Au2NiSn in Fm-3m; DFT (PBEsol); energy of formation: 0.04 eV per atom